We ran optB86b-vdW on r²SCAN geometries on Nb on Ti's site in TiSi2 (Fddd) (rich limits set by the pure elements or spontaneous vacancies, ignoring other compounds) (remark: not checked against measurements) and found that its E_sol(Nb), Ti-rich, μ_Nb = E_bulk(Nb) is -0.01 eV and its E_sol(Nb), Si-rich, μ_Nb = E_bulk(Nb) is -1.66 eV. When copper incorporated on the iridium sublattice in tetragonal IrO₂ (iridium oxide) (P4₂/mnm) is calculated with RPBE on r²SCAN geometries (remark: not checked against measurements; a structure wasn't relaxed in its final electronic state), the Cu impurity formation energy, referenced to bulk Cu and bulk Ir is 0.68 eV. We ran DD-PBE0 on r²SCAN geometries on a single Ga interstitial in a-C:H with 36% H content (charge 0, mean over cells' lowest sites) (remark: not checked against measurements; the glass is a bond-switching model; charge or spin leaves the guest in some cells; the glass settled further in some cells) and found that its E_sol (ref. free Ga atom) is -0.55 eV. When molybdenum incorporated on the nickel sublattice in orthorhombic NiSi (nickel silicide) (Pnma) (rich limits set by the pure elements or spontaneous vacancies, ignoring other compounds) is calculated with r²SCAN (remark: not checked against measurements), the E_sol(Mo), Ni-rich, μ_Mo = E_bulk(Mo) is 1.51 eV and the E_sol(Mo), Si-rich, μ_Mo = E_bulk(Mo) is 0.57 eV. We ran r²SCAN on r²SCAN+rVV10 geometries on one CO2 molecule in densified amorphous SiO2 (at one cell's lowest site, centred 2.66 Å from the nearest atom of the undisturbed glass, closest contact C to O 2.73 Å) (remark: not checked against measurements; the glass is a bond-switching model) and found that its insertion energy (from the gas phase, negative when bound) is 0.07 eV. We ran DD-PBE0 on r²SCAN geometries on Ru interstitial in hydrogenated amorphous silicon nitride (a-SiN:H, 20 at.% H) (charge +1, Fermi level at mid-gap, mean over cells' lowest sites) (remark: not checked against measurements; the glass is a bond-switching model; the glass settled further in some cells) and found that its E_sol (ref. free Ru atom) is -2.94 eV. We ran RPBE on r²SCAN geometries on copper at a substitutional site in cubic W (Pm-3n) (the lowest of the inequivalent sites) (remark: not checked against measurements) and found that its E_sol(Cu) vs. bulk Cu is 1.19 eV. We ran PBEsol on r²SCAN geometries on an extra Mo atom in amorphous Zn2SiO4 (charge 0, mean over cells' lowest sites) (remark: not checked against measurements; a learned potential made the glass; charge or spin leaves the guest in some cells; an electronic state is unsure) and found that its insertion energy relative to bulk Mo is 2.37 eV and its E_sol (ref. free Mo atom) is -4.74 eV. When one Ne atom in organosilicate glass (SiCOH) with one methyl group to three Si (modelled as Si30C10O55H30) (at one cell's lowest site, centred 2.84 Å from the nearest atom of the undisturbed glass, closest contact Ne to H 2.84 Å) is calculated with r²SCAN on r²SCAN+rVV10 geometries (remark: not checked against measurements; the glass is a bond-switching model), the insertion energy (from the gas phase, negative when bound) is -0.06 eV. When a single interstitial Mg atom in a-SiBCN:H with 8% H (charge 0, mean over cells' lowest sites) is calculated with HSE06 on r²SCAN geometries (remark: not checked against measurements; the glass is a bond-switching model; the guest binds to a flaw of the glass in some cells), the E_sol (ref. free Mg atom) is -4.48 eV. We ran RPBE on r²SCAN geometries on Mo interstitial in a-Ta₅₀N₃₂O₁₈ (relaxed from the largest voids, mean over sites) (remark: not checked against measurements; a learned potential made the glass; the glass settled further at some sites) and found that its insertion energy relative to bulk Mo is 1.35 eV. We ran r²SCAN on cobalt incorporated on the nitrogen sublattice in cubic HfN (hafnium nitride) (Fm-3m) (remark: not checked against measurements) and found that its defect formation energy of dissolved Co, chemical potentials set by bulk Co and N₂ is 5.25 eV. When Zn on W's site in WN (Pm-3m) (rich limits set by the pure elements or spontaneous vacancies, ignoring other compounds) is calculated with RPBE on r²SCAN geometries (remark: not checked against measurements), the E_sol(Zn), W-rich, μ_Zn = E_bulk(Zn) is 2.68 eV and the E_sol(Zn), N-rich, μ_Zn = E_bulk(Zn) is 2.20 eV. We ran RPBE on rescaled r²SCAN geometries on a boron interstitial in tetragonal CuAl₂ intermetallic (I4/mcm) (most stable site, B next to 5 Al and 2 Cu, B taken from α-rhombohedral B) (remark: not checked against measurements) and found that its energy of solution ΔE_sol (ZPE not included) is 0.99 eV. We ran PBEsol on rescaled r²SCAN geometries on interstitial C in V (Im-3m) (most stable site, C next to 6 V, C taken from CH4 with release of H2) (remark: the same calculation in r2SCAN missed its lab check on heats of solution; run without spin, though r2SCAN would give the crystal moments) and found that its energy of solution ΔE_sol (ZPE not included) is 0.25 eV and its dissolution energy with r2SCAN zero-point correction is -0.28 eV. When nickel incorporated on the molybdenum sublattice in tetragonal MoSi₂ (molybdenum silicide) (I4/mmm) is calculated with RPBE on r²SCAN geometries (remark: not checked against measurements; may not be converged with the cell's size), the Ni impurity formation energy, referenced to bulk Ni and bulk Mo is 2.03 eV.